With PET-OMat-S (machine-learned potential), we obtain for the (11-20) surface of NiAg (P-6m2) (8.2 Å film) a surface energy σ of 1.05 J/m2.
Calculations on Ga3AlN2P2 (P3m1) with PBEsol yield a lattice parameter a of 3.489 Å and a length of lattice vector c of 11.52 Å.